First-principles data

At the rev-vdW-DF2 level, the SiClCH₃/Ir(111) adsorption system shows a d(Si_ads–Ir_surf), shortest of 2.33 Å, a d(Cl_ads–Ir_surf), shortest of 2.53 Å, a length of the C–H bond in the adsorbed state of 1.10 Å, a length of the C–Si bond in the adsorbed state of 1.87 Å and a length of the Si–Cl bond in the adsorbed state of 2.22 Å.